DFT results

* Q³ α-cristobalite SiO2(101) surface (4.9 SiOH nm⁻²), band of the C-C stretch of CH3 bonded to C (mixed with the N-C stretch of CH2 bonded to C and N; the lower in wavenumber of 2 such; one mode per cell) at the reacting site after the step O-H* + Hf(NEtMe)4 → O-Hf(NEtMe)3* + HNEtMe, A_cell = 1.6 nm²: r²SCAN+rVV10 (remark: not checked against measurements; the product may have lower forms) IR intensity per cell from the dynamic dipole normal to the surface 2.5 km/mol
* otherwise H-covered Si(001)-2×1, band of the rock of GeH3 bonded to Ge (2 modes per cell) at the reacting site after the step Ge2H6(g) → Ge2H5* + H* (at the two atoms of one dimer (bare Ge and bare Ge)), 2.4 nm² cell: DFT (PBEsol) (remark: not checked against measurements; the product may have lower forms) IR intensity per cell from the dynamic dipole normal to the surface 6.6 km/mol